Calculated properties

| Formula | Space group | Method | Remark | Energy above competing phases [meV/atom] |
|---|---|---|---|---|
| Pt2Pd3La | P6/mmm | r2SCAN meta-GGA | with spin-orbit coupling | 53 |